Simulation summary

SOGGA gives V2MnBr6 (space group C2/m) (remark: not the ground state) a calculated E_g of 0.25 eV.

r²SCAN gives MgHgSi2P4 (space group I-4) (remark: doubtful) a directionally averaged hole effective mass (harmonic mean) of 0.392 m_e.

HSE gives a CdSnHg2Se4(010) slab (space group Pmn21) (slab thickness = 15.0 Å) a valence band maximum below the vacuum level of 5.00 eV.

LDA predicts that an AuAsO4(100) slab (space group I-4) (slab thickness = 9.0 Å) (remark: doubtful: it includes the strain energy of another functional's geometry) has an E_surf of 0.43 J m⁻².

MACE-MPA-0 (machine-learned potential) predicts that FeIr2 (space group C2/m) (remark: not the ground state) has a Hill shear modulus of 140.1 GPa, a Young's modulus E in the Hill approximation of 355.1 GPa, a Voigt-Reuss-Hill Poisson ratio ν_VRH of 0.268, a polycrystalline longitudinal elastic wave velocity v_l of 4.969 km/s, a polycrystalline shear wave velocity of 2.800 km/s and a Debye temperature from elastic wave velocities of 388.1 K.

GGA-PBEsol gives a Rh2NiAl4(10-11) slab (space group R-3m) (slab thickness = 14.1 Å) a density of electronic states g(E) within roughly 0.2 eV on either side of the Fermi level of 0.352 states/eV per atom.

PET-OMat-S (machine-learned potential) gives Ca_Mo in γ-MoC (space group P-6m2) (site fraction 1/18) a substitution energy of 4.29 eV.

r²SCAN+D3(BJ) predicts that Sc2BiSe (space group R-3m) has a calculated E_g of 0.00 eV.